First-principles data

## K₃BSb₂ [C2/c], on the lattice of K3BAs2
r²SCAN results
me*: 0.82 m_0

## ordered Mg₀.₅Cd₀.₂₅Zn₀.₂₅Te [Cm], -1% uniaxial strain along [001]
GGA-PBEsol results
me*: 0.13 m_0

## C₁₀H₈Cl₂CuI₂N₂ [P1̄], +0.5% uniaxial strain along [100]
rVV10 results
remark: doubtful
me*: 3.29 m_0

## C28H14O6 [P21/c]
MVS results
me*: 2.90 m_0